| Crystal | Symmetry | Method | Conduction-band effective mass [m_e] |
|---|---|---|---|
| Hg3TeO6 | Ia-3, No. 206 | DFT-r2SCAN | 0.65 |
| TlNdP4O12 | P21/c, No. 14 | DFT-r2SCAN | 2.20 |
| beta-zirconium nitride iodide | - | r²SCAN+rVV10 | 0.84 |
| KPH2S4 | I222, No. 23 | DFT-r2SCAN | 0.90 |
| Na4ReO5 | P-1, No. 2 | DFT-r2SCAN | 8.10 |
| KPaP2 | R-3m, No. 166 | r²SCAN+rVV10 | 4.30 |
| Cr2TiO8 | C2/c, No. 15 | r²SCAN+rVV10 | 5.60 |
| Na4AgBr5 | R-3m | r²SCAN+rVV10 | 0.40 |
| RbNaSr2Br6 | R3, No. 146 | r²SCAN+rVV10 | 0.38 |
| C10H16N2O8 | P-1, No. 2 | r²SCAN+rVV10 | 4.70 |
| Zn3MnS4 | P-43m, No. 215 | DFT-r2SCAN | 0.28 |
| SmYS2Br2 | Pmm2, No. 25 | r²SCAN+rVV10 | 0.98 |